Calculated properties

[SevenNet-l3i5 (machine-learned potential)] YAuOS [Cmme]: lowest optical phonon at the zone centre (negative if imaginary) = 30.56 cm⁻¹
[PBEsol] La2PAs [P4/mmm]: lowest optical phonon at the zone centre (negative if imaginary) = 83.28 cm⁻¹
[PBEsol] AgGa5 [I4/mcm]: lowest optical phonon at the zone centre (negative if imaginary) = 30.57 cm⁻¹
[r2SCAN] weberite-type La3NbO7 [Pnma]: lowest optical phonon at the zone centre (negative if imaginary) = 31.64 cm⁻¹, mean electronic relative permittivity = 4.578, long-wavelength refractive index (mean over directions) = 2.140
[EAM (force field)] Mo4Al [I4/m]: lowest optical phonon at the zone centre (negative if imaginary) = 146.6 cm⁻¹
[PET-OMat-S (machine-learned potential)] NiS2O7 [P-1]: lowest optical phonon at the zone centre (negative if imaginary) = 62.75 cm⁻¹
[PBEsol] Y3ScGa4O12 [Pm]: lowest optical phonon at the zone centre (negative if imaginary) = 99.12 cm⁻¹, mean electronic relative permittivity = 4.690, long-wavelength refractive index (mean over directions) = 2.166
[HSE06] MgSc2Fe [P4/mmm]: lowest optical phonon at the zone centre (negative if imaginary) = 162.6 cm⁻¹
[PBEsol] MgNb2C [R3m]: lowest optical phonon at the zone centre (negative if imaginary) = 133.7 cm⁻¹
[PBEsol] AuNi2InSb [P3m1]: lowest optical phonon at the zone centre (negative if imaginary) = 67.75 cm⁻¹
[SevenNet-l3i5 (machine-learned potential)] ZrNi6Zn [P-6m2]: lowest optical phonon at the zone centre (negative if imaginary) = 102.2 cm⁻¹
[PET-MAD-S 1.6 (machine-learned potential)] Ga5N2PAs2 [Imm2]: lowest optical phonon at the zone centre (negative if imaginary) = 75.78 cm⁻¹
[PET-OMat-S (machine-learned potential)] TiMoAl6 [C2/m]: lowest optical phonon at the zone centre (negative if imaginary) = 166.3 cm⁻¹
[LDA] In2Cu2BiSb [P-4m2]: lowest optical phonon at the zone centre (negative if imaginary) = 53.94 cm⁻¹
[vdW-DF2] Y2SSe2 [R3m]: lowest optical phonon at the zone centre (negative if imaginary) = 51.86 cm⁻¹
[MACE-MPA-0 (machine-learned potential)] TaO2 [I41/a], strained +3% in shear between [110] and [001]: lowest optical phonon at the zone centre (negative if imaginary) = 52.59 cm⁻¹
[SevenNet-0 (machine-learned potential)] IrAsF6 [R-3]: lowest optical phonon at the zone centre (negative if imaginary) = -120.0 cm⁻¹
[BEEF-vdW] Cr5Cu [P4/mmm]: lowest optical phonon at the zone centre (negative if imaginary) = 97.72 cm⁻¹
[MACE-MPA-0 (machine-learned potential)] SrNiCuSi [P63mc]: lowest optical phonon at the zone centre (negative if imaginary) = 42.47 cm⁻¹
[SevenNet-0 (machine-learned potential)] Ru4Zn3Sn [I4/mmm]: lowest optical phonon at the zone centre (negative if imaginary) = 64.93 cm⁻¹
[MACE-MPA-0+D3(BJ) (machine-learned potential)] Pb3Mg2S4Se [R3m]: lowest optical phonon at the zone centre (negative if imaginary) = 37.14 cm⁻¹
[PBEsol] Na2ScSbTe4 [P2/m]: lowest optical phonon at the zone centre (negative if imaginary) = 41.70 cm⁻¹
[MACE-MPA-0 (machine-learned potential)] TiW2Al5 [P4/mmm]: lowest optical phonon at the zone centre (negative if imaginary) = 85.88 cm⁻¹
[PET-MAD-S 1.6 (machine-learned potential)] Mg8Pt4Pd2LiZn [P2/m]: lowest optical phonon at the zone centre (negative if imaginary) = 45.56 cm⁻¹